According to rev-vdW-DF2, the band of the Hf-O stretch of O bonded to Hf and La (mixed with the Si-O stretch of OH bonded to Hf and Si; one mode per cell) at the reacting site after the step La-O-H* + HfCl4 → La-O-HfCl3* + HCl (earlier: LaCp3 binds at O-H and loses Cp as CpH, then H2O replaces the grafted group's Cp with OH, releasing CpH (twice)) on Q³ α-cristobalite SiO2(101) surface (4.9 SiOH nm⁻²) (1.6 nm² supercell) (remark: the product may have lower forms) has an average bond length for the stretching mode of 1.846 Å.